{"compound": "substitutional F at the O site in a-InGaZnO with In:Ga:Zn = 3:2:1", "system": "mean over sites", "method": "HSE06 (relaxed in HSE06)", "remark": "a learned potential made the glass; not checked against measurements; a lower hop is often missed; one hop doesn't show how mobile it is", "lowest single-hop barrier (charge +1, F moves to another place) [eV]": 1.49}
{"compound": "α-GaN", "system": "complex of O incorporated on the N sublattice and Mn incorporated on the Ga sublattice, charge 0, spin 5/2, about Cs symmetry, nucleus: Ga with 4 N at 1.91 to 1.96 Å, 3.16 Å from the atom with the most spin, mean of 2 alike", "method": "DFT-HSE06", "remark": "the isotropic part lacks core polarization", "principal ⁶⁹Ga hyperfine value (smallest in size) [MHz]": 6.41, "principal ⁶⁹Ga hyperfine value (middle in size) [MHz]": 7.07, "principal ⁶⁹Ga hyperfine value (largest in size) [MHz]": 8.61}
{"compound": "amorphous In-Ga-O with In:Ga = 2:1", "system": "24 Ga atoms, defect-free, quenched sample 4", "method": "HSE06 on r2SCAN geometries", "remark": "such values missed their lab check; a learned potential made the glass", "mean size of the quadrupole coupling C_Q of ⁷¹Ga (over all) [MHz]": 18.8, "mean size of the quadrupole coupling C_Q of ⁷¹Ga (over the 7 bonded to 4 O) [MHz]": 20.4, "mean size of the quadrupole coupling C_Q of ⁷¹Ga (over the 16 bonded to 5 O) [MHz]": 18.5}
{"compound": "short-circuited RuO2(100)/ZrO2(001)/RuO2(100) capacitor with a polar Pca2_1 film and O-terminated electrodes", "system": "8 cation planes thick, rutile RuO2 strained to fit the film, abrupt single-domain model, polarization counted from cubic fluorite, polarized from bottom to top, with one O moved from the film's outermost layer into the electrode at the bottom interface, one per 80 Å², neutral cell", "method": "r2SCAN+rVV10", "remark": "this method missed its lab check; an electrode reconstructed; an energy is sensitive to spin; includes a change in the film far from the defect; the film's middle turned into the tetragonal phase", "energy to move that O into the electrode [eV]": 4.83}
{"compound": "monoclinic Al7BN8", "space_group": "Cm, No. 8", "system": "Mn interstitial, an ordered alloy, with the pure elements as reservoirs", "method": "DFT-HSE06", "remark": "a lower state may be missing; a hybrid suits this metal reservoir poorly; not checked against measurements", "formation energy with Fermi level in mid gap [eV]": 2.12, "most stable charge with Fermi level in mid gap [e]": 1, "formation energy with Fermi level at valence band top (charge +3) [eV]": -3.03, "formation energy with Fermi level at valence band top (charge +2) [eV]": -2.40, "formation energy with Fermi level at valence band top (charge +1) [eV]": -0.40, "formation energy with Fermi level at valence band top (charge -1) [eV]": 6.69}
{"compound": "the reaction SiCl4* → SiCl3* + Cl* on Si-terminated IrSi(011) (axes b < a < c) precovered with 10.2 P per nm²", "system": "1.57 nm² cell", "method": "harmonic transition-state theory on r2SCAN+rVV10//rev-vdW-DF2", "remark": "the same calculation in rev-vdW-DF2 missed its lab check on clean surfaces' barriers; the surface itself rearranges; the layer rearranges into a higher form than its reference, and a lower one may exist; an adsorbed state may be short-lived; DFT didn't follow the whole path", "log10 of the backward rate constant in s⁻¹ (300 °C, per site at unit coverages)": 8.0}
{"compound": "amorphous SiO2 with 4.1 OH per nm²", "system": "band of the antisymmetric C-H stretch of CH3 bonded to N (the lower in wavenumber of 2 such; 2 modes per cell) at the reacting site before the step (O)2Hf(NEtMe)2* + H2O → (O)2Hf(NEtMe)(OH)* + HNEtMe (earlier: Hf(NEtMe)4 binds at O-H and loses NEtMe as HNEtMe, then the grafted group loses NEtMe as HNEtMe to another O-H), 1.5 nm² cell", "method": "r2SCAN+rVV10", "remark": "one small patch, and a learned potential made the glass", "mean length of the stretching bonds [Å]": 1.100, "Cartesian force constant between the bond's two atoms (along the bond) [eV/Å²]": 27.7}
{"compound": "hydrogen interstitial (H_i) in a-In-Sn-Zn-O with In:Sn:Zn = 1:1:1", "system": "150-atom sample no. 6, Fermi level at the conduction band minimum, against ½H2", "method": "DFT-r2SCAN", "remark": "a learned potential made the glass; not checked against measurements", "formation energy at the most stable site (charge +1) [eV]": -1.47, "formation energy at the most stable site (charge -1, counting only the hydride at -1) [eV]": 1.40}
{"compound": "pristine monoclinic HfO2(001)", "system": "surface Hf atom (bonded to 4 O and 2 H, and to Si of the adsorbate; 0.8 Å below the adsorbate-free surface's top heavy atom) beside intact adsorbed Si2H6, coverage 0.95 per nm²", "method": "r2SCAN on r2SCAN+rVV10 geometries", "remark": "the surface is metastable, as it has a lower form; at best metastable, as a reacted form is lower; a bond of the surface opens", "Bader charge of Hf (ground state) [e]": 2.45, "Bader charge of Hf (with the core hole, counting its charge) [e]": 2.53}
{"compound": "interstitial H in non-crystalline In-Zn oxide of metal ratio In:Zn = 1:5", "method": "HSE06 (relaxed in HSE06)", "remark": "a learned potential made the glass; not checked against measurements; some of its traps are shallow in r2SCAN, and may ionise in a larger cell", "standard deviation over sites of the energy as a hydroxyl beside two trapped electrons less that as a hydride (charge -1) [eV]": 0.44}
{"compound": "nitrogen dangling bond with two Ga neighbours and one Al neighbour plus an added F atom, near the interface of Si3N4 grown on the polar faces of Al0.25Ga0.75N", "system": "1.1 Å into the Al0.25Ga0.75N from interface 2, the N face, (000-1), of Al0.25Ga0.75N against Si3N4", "method": "DFT-r2SCAN", "remark": "one site in one model; the site was built around H, so may be tight; a lower structure may be missing; the passivant doesn't stay bonded at the defect; the defect moves or rebonds away from this site; its depth differs with its charge; not checked against measurements", "binding energy (positive if bound) relative to a free F atom (charge -1 before and after) [eV]": 3.34, "binding energy (positive if bound) relative to a free F atom (Fermi level at mid-gap of Al0.25Ga0.75N) [eV]": 3.34, "binding energy (positive if bound) relative to a free F atom (Fermi level at the CBM of Al0.25Ga0.75N) [eV]": 4.54}
{"compound": "aqueous cleavage of the Si-O bond of Si(CH=CH2)(CH3)2-OSiH3 (a cluster model of a silylated oxide or low-k film) by F⁻", "system": "3 further explicit waters, etchant at 1 mol/L, associative path", "method": "r2SCAN-D4/SMD//B3LYP-D4", "remark": "this method missed its lab check", "Gibbs energy of the reactant complex relative to the separated reactants (25 °C) [kJ/mol]": 32.1, "Gibbs energy of the first transition state relative to the separated reactants (Si-F forms, 25 °C) [kJ/mol]": 84.7, "Gibbs energy of the intermediate relative to the separated reactants (adduct, 25 °C) [kJ/mol]": 70.5, "Gibbs energy of the second transition state relative to the separated reactants (Si-O breaks, 25 °C) [kJ/mol]": 71.2, "Gibbs energy of the product complex relative to the separated reactants (25 °C) [kJ/mol]": 48.8}
{"compound": "hexagonal Co", "space_group": "P63/mmc, No. 194", "system": "step along the [-12-10] direction, of the type produced by an offcut toward (0001), on the (10-11)-oriented surface, unreconstructed, terrace ending in a close pair of planes, one layer high, from the vicinal (20-23) surface with terraces 10.0 Å wide, lowest-energy edge termination in PBEsol, whose least coordinated atom is Co with 7 neighbours, for the Co atom with 9 neighbours within 2.92 Å", "method": "DFT-PBEsol", "outward displacement from the bulk site (normal to the vicinal surface) [Å]": -0.02, "mean change in its bond lengths from the bulk [%]": -0.5, "centre of its occupied d states (relative to the Fermi level) [eV]": -2.01, "atomic magnetic moment [μB]": 1.69}
{"compound": "gaseous C24H54Ge3O3 (SMILES C[C](C)(C)[Ge]1([C](C)(C)C)[O][Ge]([C](C)(C)C)([C](C)(C)C)[O][Ge]([C](C)(C)C)([C](C)(C)C)[O]1)", "system": "from the crystal with space group R-3c, 2 formula units per primitive cell, hypothetical packing copied from the Si analogue", "method": "rev-vdW-DF2", "dipole moment [D]": 0.02, "mean Ge-O bond length [Å]": 1.807, "mean Ge-C bond length [Å]": 2.014}
{"compound": "GaAlAs2:Si (P-4m2, [Si] = 6.8×10²⁰ cm⁻³, 6.25% of Ga sites)", "system": "ordered alloy, periodic array of neutral dopants, at the undoped r2SCAN lattice, no spin-orbit coupling", "method": "DFT-r2SCAN", "remark": "not checked against measurements", "Fermi level above the conduction band edge (undoped host with as many electrons in rigid bands) [eV]": 0.440, "density of states at the Fermi level (undoped host with as many electrons in rigid bands) [per eV per cm³]": 5e+21}
{"compound": "polar orthorhombic Pca21 phase of Hf0.5Zr0.5O2 with selenium on 1.56% of the anion sites", "system": "stress-free, one quasi-random Hf16Zr16O63Se cell", "method": "DFT-PBEsol", "remark": "not checked against measurements", "mean optical permittivity": 5.48}
{"compound": "amorphous Ga-Zn oxide (Ga:Zn = 1:2)", "system": "Zn atom (bonded to 4 O; 3.60 Å from the defect) at interstitial H (charge +1; as a hydroxyl; nearest metals Zn at 2.5 Å, Ga at 2.5 Å, Zn at 2.6 Å, Zn at 2.9 Å and Zn at 3.1 Å)", "method": "DFT-r2SCAN", "remark": "not checked against measurements; a learned potential made the glass; without the cell's charged background, about 0.2 eV higher per unit of positive charge; with the core hole its sign may differ", "initial-state Zn 1s binding-energy shift (relative to its element's mean in the defect-free film) [eV]": -0.34, "initial-state Zn 1s binding-energy shift (relative to the same atom without the defect) [eV]": 0.09}
{"compound": "gaseous WCl5(OiPr)", "system": "name: pentachloro(isopropoxo)tungsten", "method": "G0W0@ωB97X-D3(BJ)//ωB97X-D3(BJ)", "remark": "not checked against measurements", "binding energy of occupied level 1 (counted from the highest, with levels of like energy grouped) [eV]": 10.7, "binding energy of occupied level 2 (counted from the highest, with levels of like energy grouped) [eV]": 11.4, "binding energy of occupied level 3 (counted from the highest, with levels of like energy grouped) [eV]": 11.6, "binding energy of occupied level 4 (counted from the highest, with levels of like energy grouped) [eV]": 11.7, "binding energy of occupied level 5 (counted from the highest, with levels of like energy grouped) [eV]": 13.0, "binding energy of occupied level 6 (counted from the highest, with levels of like energy grouped) [eV]": 13.5}
{"compound": "SiO2 on the polar faces of GaN", "system": "O vacancy (charge 0; 1.3 Å into the amorphous SiO2 from the interface at the N face (000-1) of GaN; nearest its centre are Si at 1.3 Å, Si at 1.5 Å and O at 2.2 Å) in a stack", "method": "PBEsol on HSE06 geometries", "remark": "atoms' shifts narrowly missed their lab check; one small model of the interface", "initial-state Ga 2p binding-energy shift caused by the defect (one atom 3.3 Å from the defect's centre) [eV]": 0.01, "initial-state O 1s binding-energy shift caused by the defect (one atom 3.5 Å from the defect's centre) [eV]": -0.02, "initial-state Ga 2p binding-energy shift caused by the defect (one atom 3.6 Å from the defect's centre) [eV]": 0.13, "initial-state Ga 2p binding-energy shift caused by the defect (one atom 3.7 Å from the defect's centre) [eV]": 0.02}
{"compound": "P_i in amorphous TiB2", "system": "relaxed from the largest voids, mean over sites", "method": "PBEsol on r2SCAN geometries", "remark": "the same calculation in r2SCAN missed its lab check; a learned potential made the glass; the glass settled further at some sites; an estimate, as the glass settled further at some sites; single hops understate the barrier to diffusion", "solution energy at the easiest hop's saddle (against bulk P) [eV]": 1.47}
{"compound": "bare anatase TiO2(001)", "system": "etch step (*Cl)2(*O)TiCl2 → the surface without it + TiCl4(g) (TiCl4 leaving; once the site has reacted with 4 HCl), 1.28 nm² cell", "method": "HSE06-D3(BJ)//r2SCAN+rVV10", "remark": "not checked against measurements; it's only for a move to another site; the surface is metastable, as it has a lower form", "reaction energy (to the adsorbed products, before desorption) [eV]": 1.10}
{"compound": "cubic diamond (C)", "system": "complex of a substitutional N dopant and a substitutional Al dopant, charge -1, spin 1/2, about Cs symmetry, nucleus: C with 4 C at 1.49 to 1.55 Å, 1.49 Å from the atom with the most spin, mean of 2 alike", "method": "r2SCAN on HSE06 geometries", "net spin on the atom (in its Voronoi cell) [electrons]": -0.005}
{"compound": "3C-SiC", "space_group": "F-43m, No. 216", "system": "Au incorporated on the Si sublattice, 3C polytype, charge 0, spin 3/2, about Td symmetry, nucleus: Si with 4 C at 1.85 to 1.89 Å, 3.12 Å from the atom with the most spin, mean of 12 alike", "method": "PBEsol on HSE06 geometries", "remark": "the isotropic part lacks core polarization", "isotropic ²⁹Si hyperfine coupling a [MHz]": 1.90, "axial ²⁹Si hyperfine coupling b (A∥ = a + 2b) [MHz]": -0.28}
{"compound": "aqueous cleavage of the Si-O bond of Si(OH)3-OC2H5 (a cluster model of deposited SiO2) by HF with H3O⁺", "system": "3 further explicit waters, etchant at 1 mol/L, its parts already together, an alternative to the lowest path found, associative path", "method": "LC-ωPBE-D3(BJ)/SMD//B3LYP-D4", "remark": "this method missed its lab check", "Gibbs energy barrier at 25 °C (largest rise from the reactants or any minimum reached first) [kJ/mol]": 70.9}